HfTiN2 [R-3m]
functional: G0W0 from r2SCAN
inelastic lifetime τ of 2 eV electrons in the G0W0 approximation: 3.4 fs
single-shot GW inelastic MFP of excited electrons at 2 eV: 1.2 nm
single-shot GW inelastic MFP of excited electrons at 5 eV: 0.6 nm
G0W0 hole lifetime at 2 eV: 4.2 fs
G0W0 hole inelastic mean free path at 2 eV: 3.6 nm

Zr4RuPd [P4/mmm]
functional: G0W0 from r2SCAN
inelastic lifetime τ of 2 eV electrons in the G0W0 approximation: 6.5 fs
single-shot GW inelastic MFP of excited electrons at 2 eV: 1.9 nm
single-shot GW inelastic MFP of excited electrons at 5 eV: 0.5 nm
G0W0 hole lifetime at 2 eV: 5.2 fs
G0W0 hole inelastic mean free path at 2 eV: 1.5 nm

In2Sn3Bi2 [Pnnm]
functional: G0W0 from r2SCAN
inelastic lifetime τ of 2 eV electrons in the G0W0 approximation: 8.0 fs
single-shot GW inelastic MFP of excited electrons at 2 eV: 5.9 nm
single-shot GW inelastic MFP of excited electrons at 5 eV: 1.3 nm
G0W0 hole lifetime at 2 eV: 6.8 fs
G0W0 hole inelastic mean free path at 2 eV: 5.1 nm

Bi2SbSe4 [C2/m]
functional: G0W0 from r2SCAN
inelastic lifetime τ of 2 eV electrons in the G0W0 approximation: 6.4 fs
single-shot GW inelastic MFP of excited electrons at 2 eV: 2.2 nm
single-shot GW inelastic MFP of excited electrons at 5 eV: 1.7 nm
G0W0 hole lifetime at 2 eV: 13.9 fs
G0W0 hole inelastic mean free path at 2 eV: 3.9 nm

Pd5ZnS [P4/mmm]
functional: G0W0 from r2SCAN
inelastic lifetime τ of 2 eV electrons in the G0W0 approximation: 8.8 fs
single-shot GW inelastic MFP of excited electrons at 2 eV: 6.3 nm
single-shot GW inelastic MFP of excited electrons at 5 eV: 1.89 nm
G0W0 hole lifetime at 2 eV: 4.4 fs
G0W0 hole inelastic mean free path at 2 eV: 0.9 nm

BaCd [Pm-3m]
functional: G0W0 from r2SCAN
inelastic lifetime τ of 2 eV electrons in the G0W0 approximation: 3.91 fs
single-shot GW inelastic MFP of excited electrons at 2 eV: 1.8 nm
single-shot GW inelastic MFP of excited electrons at 5 eV: 0.8 nm
G0W0 hole lifetime at 2 eV: 1.4 fs
G0W0 hole inelastic mean free path at 2 eV: 0.8 nm

ScAuAl2 [Cmcm]
functional: G0W0 from r2SCAN
inelastic lifetime τ of 2 eV electrons in the G0W0 approximation: 3.9 fs
single-shot GW inelastic MFP of excited electrons at 2 eV: 0.8 nm
single-shot GW inelastic MFP of excited electrons at 5 eV: 0.7 nm
G0W0 hole lifetime at 2 eV: 7.8 fs
G0W0 hole inelastic mean free path at 2 eV: 4.4 nm

BaAg6Ge2 [P4/mmm]
functional: G0W0 from r2SCAN
inelastic lifetime τ of 2 eV electrons in the G0W0 approximation: 10.6 fs
single-shot GW inelastic MFP of excited electrons at 2 eV: 8.1 nm
single-shot GW inelastic MFP of excited electrons at 5 eV: 2.0 nm
G0W0 hole lifetime at 2 eV: 5.7 fs
G0W0 hole inelastic mean free path at 2 eV: 3.4 nm

BaBi2 [Cmcm], start: r²SCAN
functional: G0W0 from r2SCAN
inelastic lifetime τ of 2 eV electrons in the G0W0 approximation: 7.2 fs
single-shot GW inelastic MFP of excited electrons at 2 eV: 4.6 nm
G0W0 hole lifetime at 2 eV: 5.2 fs
G0W0 hole inelastic mean free path at 2 eV: 2.1 nm
single-shot GW inelastic MFP of excited electrons at 5 eV: 1.3 nm

Y2Zn3 [Cmcm]
functional: G0W0 from r2SCAN
inelastic lifetime τ of 2 eV electrons in the G0W0 approximation: 3.4 fs
single-shot GW inelastic MFP of excited electrons at 2 eV: 1.5 nm
single-shot GW inelastic MFP of excited electrons at 5 eV: 0.5 nm
G0W0 hole lifetime at 2 eV: 2.0 fs
G0W0 hole inelastic mean free path at 2 eV: 1.1 nm

LuCu4Al8 [I4/mmm]
functional: G0W0 from r2SCAN
inelastic lifetime τ of 2 eV electrons in the G0W0 approximation: 10.8 fs
single-shot GW inelastic MFP of excited electrons at 2 eV: 8.0 nm
single-shot GW inelastic MFP of excited electrons at 5 eV: 1.4 nm
G0W0 hole lifetime at 2 eV: 15.9 fs
G0W0 hole inelastic mean free path at 2 eV: 8.9 nm

K5Sb2P2 [C2/m]
functional: G0W0 from r2SCAN
inelastic lifetime τ of 2 eV electrons in the G0W0 approximation: 3.6 fs
single-shot GW inelastic MFP of excited electrons at 2 eV: 1.1 nm
single-shot GW inelastic MFP of excited electrons at 5 eV: 0.5 nm
G0W0 hole lifetime at 2 eV: 1.2 fs
G0W0 hole inelastic mean free path at 2 eV: 0.2 nm

Nb2Pd8Pt [C2/m]
functional: G0W0 from r2SCAN
inelastic lifetime τ of 2 eV electrons in the G0W0 approximation: 5.2 fs
single-shot GW inelastic MFP of excited electrons at 2 eV: 1.4 nm
single-shot GW inelastic MFP of excited electrons at 5 eV: 1.5 nm
G0W0 hole lifetime at 2 eV: 4.8 fs
G0W0 hole inelastic mean free path at 2 eV: 0.9 nm

L10 NiCu [P4/mmm]
functional: G0W0 from r2SCAN
inelastic lifetime τ of 2 eV electrons in the G0W0 approximation: 5.8 fs
single-shot GW inelastic MFP of excited electrons at 2 eV: 6.6 nm
single-shot GW inelastic MFP of excited electrons at 5 eV: 2.1 nm
G0W0 hole lifetime at 2 eV: 1.6 fs
G0W0 hole inelastic mean free path at 2 eV: 0.4 nm

RuB4 [Pmmn]
functional: G0W0 from r2SCAN
inelastic lifetime τ of 2 eV electrons in the G0W0 approximation: 11.0 fs
single-shot GW inelastic MFP of excited electrons at 2 eV: 6.4 nm
single-shot GW inelastic MFP of excited electrons at 5 eV: 2.4 nm
G0W0 hole lifetime at 2 eV: 14.2 fs
G0W0 hole inelastic mean free path at 2 eV: 5.0 nm

BaPd3Au2 [P6/mmm]
functional: G0W0 from r2SCAN
inelastic lifetime τ of 2 eV electrons in the G0W0 approximation: 10.4 fs
single-shot GW inelastic MFP of excited electrons at 2 eV: 6.7 nm
single-shot GW inelastic MFP of excited electrons at 5 eV: 1.9 nm
G0W0 hole lifetime at 2 eV: 2.3 fs
G0W0 hole inelastic mean free path at 2 eV: 0.5 nm

MoPd3 [R-3m]
functional: G0W0 from r2SCAN
inelastic lifetime τ of 2 eV electrons in the G0W0 approximation: 4.6 fs
single-shot GW inelastic MFP of excited electrons at 2 eV: 2.5 nm
single-shot GW inelastic MFP of excited electrons at 5 eV: 1.6 nm
G0W0 hole lifetime at 2 eV: 3.2 fs
G0W0 hole inelastic mean free path at 2 eV: 1.0 nm

Ti4C3S [P6_3/mmc]
functional: G0W0 from r2SCAN
inelastic lifetime τ of 2 eV electrons in the G0W0 approximation: 6.0 fs
single-shot GW inelastic MFP of excited electrons at 2 eV: 1.5 nm
single-shot GW inelastic MFP of excited electrons at 5 eV: 0.4 nm
G0W0 hole lifetime at 2 eV: 15.9 fs
G0W0 hole inelastic mean free path at 2 eV: 6.1 nm

C15 NaPt2 [Fd-3m]
functional: G0W0 from r2SCAN
inelastic lifetime τ of 2 eV electrons in the G0W0 approximation: 7.1 fs
single-shot GW inelastic MFP of excited electrons at 2 eV: 6.2 nm
single-shot GW inelastic MFP of excited electrons at 5 eV: 1.76 nm
G0W0 hole lifetime at 2 eV: 3.1 fs
G0W0 hole inelastic mean free path at 2 eV: 1.3 nm

In5Bi2Te [Cm]
functional: G0W0 from r2SCAN
inelastic lifetime τ of 2 eV electrons in the G0W0 approximation: 9.9 fs
single-shot GW inelastic MFP of excited electrons at 2 eV: 8.0 nm
single-shot GW inelastic MFP of excited electrons at 5 eV: 1.8 nm
G0W0 hole lifetime at 2 eV: 10.7 fs
G0W0 hole inelastic mean free path at 2 eV: 6.4 nm

Nb3C2 [P-3m1]
functional: G0W0 from r2SCAN
inelastic lifetime τ of 2 eV electrons in the G0W0 approximation: 8.6 fs
single-shot GW inelastic MFP of excited electrons at 2 eV: 4.2 nm
single-shot GW inelastic MFP of excited electrons at 5 eV: 0.8 nm
G0W0 hole lifetime at 2 eV: 4.2 fs
G0W0 hole inelastic mean free path at 2 eV: 1.15 nm

ZrNiIr [Imma], start: r²SCAN
functional: G0W0 from r2SCAN
inelastic lifetime τ of 2 eV electrons in the G0W0 approximation: 4.5 fs
single-shot GW inelastic MFP of excited electrons at 2 eV: 1.8 nm
G0W0 hole lifetime at 2 eV: 3.2 fs
G0W0 hole inelastic mean free path at 2 eV: 0.9 nm
single-shot GW inelastic MFP of excited electrons at 5 eV: 0.7 nm

Pt3Pb2Te2 [Pmmn]
functional: G0W0 from r2SCAN
inelastic lifetime τ of 2 eV electrons in the G0W0 approximation: 7.9 fs
single-shot GW inelastic MFP of excited electrons at 2 eV: 3.7 nm
single-shot GW inelastic MFP of excited electrons at 5 eV: 1.3 nm
G0W0 hole lifetime at 2 eV: 7.9 fs
G0W0 hole inelastic mean free path at 2 eV: 1.39 nm

HfTa3C4 [R-3m]
functional: G0W0 from r2SCAN
inelastic lifetime τ of 2 eV electrons in the G0W0 approximation: 10.7 fs
single-shot GW inelastic MFP of excited electrons at 2 eV: 7.5 nm
single-shot GW inelastic MFP of excited electrons at 5 eV: 1.63 nm
G0W0 hole lifetime at 2 eV: 16.5 fs
G0W0 hole inelastic mean free path at 2 eV: 11.4 nm